formula; symmetry; system; theory; remark; density of states within about 0.4 eV of the Fermi level [states/eV per atom]
V3Cr3Pd2; No. 155; -; rev-vdW-DF2; doubtful: the cells may be in different spin or electronic states, so their differences needn't come from the stated change; 1.414
Sr3Pd4Sb4; Pmmm; neutral Sr-on-Sb antisite (3-fold site), 33-atom cell; DFT-PBEsol; -; 0.356
W3Si5C8; No. 8; point defect Ga_Si (site 5 of 5), 1-in-10 replacement; DFT-HSE06; doubtful: the cell isn't fully relaxed; 0.124
Sc6GeAs2Te3; No. 2; -; DFT-r2SCAN; -; 0.381
SnPt3S5Te3; P1; Se substituting for Te (site 3 of 3), 1 in 6; optB88-vdW; -; 0.195
Hf2Pd9Bi; P4/mmm; -; r²SCAN+SOC; -; 0.298
Ag2CuAl9; No. 147; neutral point defect Ag_i, 36 atoms/cell; DFT-r2SCAN; -; 0.327
Ba4AsSe2; No. 63; -; vdW-DF-cx; -; 0.536